crystal & system & functional & remark & result \\
\hline
BPSG (Si$_{28}$B$_{6}$P$_{4}$O$_{75}$ model, Si:B:P = 14:3:2) & reaction P-O + CH3OH → P-OCH3 + H-O of one molecule with one P-O bond, one low-TS site: 1.58 Å P–O bond, target P with 4 O nearest neighbours, departing O with 1 P and 1 Si nearest neighbours at an angle of 137° to the bond, after reaction (product) & r2SCAN+rVV10 & the glass is a bond-switching model & net charge on the attacked P by Bader partitioning 3.77 e; atoms-in-molecules (AIM) net charge of the leaving oxygen -1.49 e; Bader charge of the oxygen from the molecule -1.37 e; net Bader charge on the transferring H 0.68 e \\
P-doped amorphous SiO2 (PSG) with eight Si atoms for every P atom (simulation cell Si$_{32}$P$_{4}$O$_{74}$) & reaction P=O + H2 → P(H)-OH of one molecule with one P=O bond, at one 1.46 Å bond picked for a low transition state, with the attacked P bonded to 4 O, and the double bond's O to 1 P, at the transition state & r2SCAN+rVV10 & the glass is a bond-switching model; other bonds change too; the highest of 2 saddles & net charge on the attacked P by Bader partitioning 3.68 e; net charge of the double-bond O atom (Bader partitioning) -1.43 e; Bader effective charge of the attacking H atom from the molecule -0.65 e; net Bader charge on the transferring H 0.68 e \\